Relaxed structures from a DFT study of the aqueous equilibrium [In(C2H3N3)2(H2O)4]³⁺ ⇌ [In(C2H3N3)2(OH)(H2O)3]²⁺ + H⁺; ligand, in any protonation state: 1,2,4-triazole

They can include metastable forms and fragments. Learned potentials proposed many of the starting structures.

A dissolved species (4 C, 13 H, 1 In, 6 N and 4 O atoms, charge +2, singlet), relaxed in B3LYP-D4 in a continuum of water:
28
pbc="F F F"
In -0.063 0.092 -0.453
C 3.855 -1.559 0.117
N 3.861 -1.663 -1.241
C 2.677 -1.182 -1.67
N 1.984 -0.803 -0.616
N 2.72 -1.038 0.514
H 4.679 -1.868 0.757
H 2.359 -1.122 -2.709
C -4.001 0.454 1.172
N -3.836 1.79 0.97
C -2.603 1.952 0.448
N -2.046 0.762 0.341
N -2.923 -0.187 0.795
H -4.902 0.006 1.587
H -2.156 2.904 0.169
O 0.689 2.231 -0.368
O -0.984 -1.955 -0.021
O 0.596 0.13 1.74
O -0.354 0.12 -2.492
H 4.614 -2.034 -1.824
H -4.512 2.529 1.172
H 1.296 2.426 0.367
H 1.151 2.511 -1.177
H -0.483 -2.489 0.619
H -1.847 -1.745 0.411
H 0.009 -0.367 2.334
H 1.466 -0.339 1.751
H -1.244 0.444 -2.695

A dissolved species (4 C, 13 H, 1 In, 6 N and 4 O atoms, charge +2, singlet), relaxed in B3LYP-D4 in a continuum of water:
28
pbc="F F F"
In -0.008 -0.162 -0.849
C -3.217 2.014 0.691
N -3.827 0.834 0.967
C -2.946 -0.068 0.524
N -1.86 0.523 0.007
N -2.031 1.874 0.114
H -3.647 2.99 0.915
H -3.065 -1.151 0.564
C 3.107 -0.758 1.996
N 2.13 -0.553 2.923
C 0.989 -0.334 2.24
N 1.267 -0.404 0.953
N 2.6 -0.671 0.792
H 4.148 -0.962 2.241
H 0.014 -0.134 2.68
O -0.512 -2.336 -0.786
O -0.84 -0.212 -2.929
O 0.345 2.048 -1.092
O 1.93 -0.644 -1.857
H 2.237 -0.562 3.939
H 0.248 -2.938 -0.867
H -1.154 -2.624 -1.459
H -0.227 -0.542 -3.61
H -1.165 0.646 -3.254
H -0.472 2.401 -0.634
H 1.112 2.39 -0.601
H 2.6 -0.701 -1.132
H 2.244 0.037 -2.476

A dissolved species (4 C, 15 H, 1 In, 6 N and 5 O atoms, charge +2, singlet), relaxed in B3LYP-D4 in a continuum of water:
31
pbc="F F F"
In -0.811 -0.108 -0.398
C 2.218 0.559 -1.121
N 1.069 1.006 -0.607
C 1.337 2.285 -0.2
N 2.58 2.636 -0.442
N 3.114 1.537 -1.02
H 2.407 -0.423 -1.546
H 0.602 2.934 0.271
C -0.732 -1.78 2.408
N -0.071 -0.935 1.618
C 1.104 -0.699 2.272
N 1.193 -1.353 3.413
N 0.025 -2.028 3.479
H -1.717 -2.206 2.232
H 1.887 -0.043 1.896
O -0.613 -0.427 -2.814
O -2.677 -0.956 -0.432
O 0.366 -2.095 -0.933
O -1.521 1.463 1.219
O -1.745 1.868 -1.452
H -2.628 -1.821 -0.866
H -1.498 -0.426 -3.216
H 0.15 -2.864 -0.38
H -2.011 1.082 1.966
H -2.629 1.664 -1.8
H 4.09 1.52 -1.321
H -0.192 -2.632 4.272
H -0.136 0.291 -3.262
H -2.105 2.136 0.832
H 0.182 -2.361 -1.849
H -1.239 2.176 -2.222

A dissolved species (4 C, 11 H, 1 In, 6 N and 3 O atoms, charge +2, singlet), relaxed in B3LYP-D4 in a continuum of water:
25
pbc="F F F"
In 0.405 1.144 0.145
C -0.255 -0.126 -2.748
N -1.338 -0.423 -3.489
C -2.428 -0.059 -2.757
N -2.044 0.443 -1.61
N -0.675 0.398 -1.612
H 0.78 -0.292 -3.041
H -3.457 -0.178 -3.092
C 1.759 -2.133 2.445
N 0.631 -1.922 3.179
C -0.013 -0.884 2.615
N 0.701 -0.484 1.578
N 1.819 -1.267 1.465
H 2.488 -2.912 2.657
H -0.953 -0.456 2.956
O 1.117 3.029 0.349
O 2.324 0.317 -0.724
O -1.705 1.409 0.939
H -1.338 -0.841 -4.422
H 0.329 -2.447 4.003
H 0.403 3.613 0.65
H 2.602 -0.398 -0.102
H 3.055 0.959 -0.749
H -1.917 2.324 1.192
H -2.289 1.187 0.175

A dissolved species (4 C, 13 H, 1 In, 6 N and 4 O atoms, charge +2, singlet), relaxed in B3LYP-D4 in a continuum of water:
28
pbc="F F F"
In -0.003 -0.17 -0.851
C -3.217 2.002 0.685
N -3.825 0.822 0.963
C -2.941 -0.08 0.525
N -1.855 0.512 0.008
N -2.029 1.863 0.11
H -3.649 2.978 0.905
H -3.059 -1.162 0.569
C 3.115 -0.755 1.993
N 2.137 -0.549 2.92
C 0.996 -0.333 2.238
N 1.273 -0.405 0.951
N 2.607 -0.67 0.789
H 4.156 -0.956 2.238
H 0.021 -0.134 2.678
O -0.506 -2.344 -0.786
O -0.826 -0.204 -2.935
O 0.357 2.041 -1.083
O 1.931 -0.668 -1.858
H 2.245 -0.556 3.936
H 0.252 -2.944 -0.893
H -1.162 -2.624 -1.449
H -0.167 -0.304 -3.644
H -1.354 0.58 -3.169
H -0.463 2.393 -0.63
H 1.119 2.379 -0.583
H 2.604 -0.711 -1.134
H 2.244 -0.001 -2.493

A dissolved species with 12 outer waters (4 C, 39 H, 1 In, 6 N and 17 O atoms, charge +2, singlet), relaxed in B3LYP-D4 in a continuum of water:
67
pbc="F F F"
In -0.405 -0.826 0.103
C 2.566 0.165 -0.476
N 1.471 0.32 0.277
C 1.709 1.445 1.011
N 2.884 1.972 0.738
N 3.409 1.15 -0.198
H 2.747 -0.619 -1.206
H 1.009 1.86 1.732
C -1.206 -2.544 2.787
N -0.254 -1.86 2.154
C 0.815 -1.905 2.997
N 0.565 -2.577 4.105
N -0.719 -2.972 3.952
H -2.215 -2.736 2.43
H 1.773 -1.435 2.782
O 0.255 -1.216 -2.269
O -2.135 -1.891 -0.316
O 1.072 -2.663 -0.187
O -1.281 0.671 1.629
O -1.05 1.102 -1.183
H -2.186 -2.061 -1.272
H -0.594 -1.392 -2.743
H 0.692 -3.518 0.141
H -2.14 0.39 2.044
H -1.929 0.958 -1.619
H 4.308 1.377 -0.69
H -1.201 -3.534 4.687
H 0.601 -0.388 -2.671
H -1.407 1.603 1.335
H 1.129 -2.734 -1.155
H -0.404 1.278 -1.909
O -3.5 0.585 -2.241
H -3.988 0.242 -1.451
H -4.053 1.279 -2.631
O 0.008 -4.935 0.842
H -0.958 -4.844 0.852
H 0.173 -5.745 0.335
O -1.915 -4.46 5.985
H -2.306 -5.303 5.703
H -2.634 -3.998 6.443
O 3.173 2.803 -3.171
H 2.978 3.638 -2.664
H 3.302 3.089 -4.089
O 0.844 1.329 -3.172
H 1.69 1.845 -3.136
H 0.468 1.513 -4.046
O 5.441 1.976 -1.83
H 4.736 2.271 -2.456
H 5.934 1.287 -2.301
O -3.69 -0.006 2.625
H -3.671 -0.825 3.143
H -4.069 -0.264 1.747
O -2.252 -1.655 -3.251
H -2.51 -1.986 -4.124
H -2.785 -0.843 -3.089
O -1.368 3.203 0.53
H -2.243 3.606 0.431
H -1.263 2.616 -0.254
O -4.368 -0.628 0.055
H -5.099 -1.252 -0.063
H -3.515 -1.172 -0.062
O 2.616 5.005 -1.706
H 2.928 5.829 -2.109
H 3.082 4.945 -0.834
O 3.872 4.607 0.697
H 3.539 3.69 0.857
H 3.522 5.137 1.428

A dissolved species with 12 outer waters (4 C, 37 H, 1 In, 6 N and 16 O atoms, charge +2, singlet), relaxed in B3LYP-D4 in a continuum of water:
64
pbc="F F F"
In 0.188 0.565 0.207
C 3.909 -1.631 0.035
N 4.054 -0.926 -1.117
C 2.962 -0.143 -1.213
N 2.191 -0.361 -0.163
N 2.786 -1.303 0.629
H 4.629 -2.361 0.4
H 2.757 0.554 -2.021
C -3.189 1.789 2.55
N -3.747 2.083 1.345
C -2.815 1.788 0.42
N -1.74 1.335 1.036
N -1.969 1.333 2.385
H -3.694 1.918 3.505
H -2.935 1.894 -0.656
O 1.139 2.591 0.486
O -0.686 -1.492 0.081
O 0.578 0.359 2.439
O -0.1 0.987 -1.833
H 4.849 -0.981 -1.798
H -4.711 2.442 1.124
H 1.914 2.524 1.099
H 1.461 2.904 -0.4
H -0.978 -1.92 0.939
H -1.44 -1.531 -0.564
H -0.268 0.626 2.87
H 0.812 -0.565 2.749
H -1.027 1.215 -2.026
O -1.21 -2.626 2.411
H -0.265 -2.588 2.696
H -1.421 -3.569 2.338
O 2.947 -2.499 5.151
H 3.328 -1.677 5.5
H 3.714 -3.074 5
O -5.516 2.199 -2.202
H -4.634 1.786 -2.364
H -6.155 1.598 -2.615
O 1.61 3.001 -2.142
H 1.184 3.785 -2.519
H 0.921 2.274 -2.178
O -6.135 2.958 0.355
H -6.918 2.465 0.645
H -5.968 2.658 -0.576
O -2.998 1.144 -2.705
H -2.914 0.186 -2.482
H -2.867 1.191 -3.664
O 6.17 -1.127 -2.875
H 5.903 -1.337 -3.784
H 6.697 -0.316 -2.955
O -2.418 -1.459 -2.005
H -2.989 -2.213 -2.216
H -1.631 -1.525 -2.612
O 1.406 -2.092 2.912
H 1.991 -2.236 3.694
H 1.992 -1.954 2.124
O 2.883 1.981 2.475
H 3.631 1.437 2.186
H 2.165 1.34 2.664
O -0.049 -1.269 -3.312
H 0.035 -0.425 -2.788
H 0.438 -1.938 -2.784
O 1.041 -3.123 -1.471
H 0.623 -3.989 -1.591
H 0.477 -2.66 -0.814
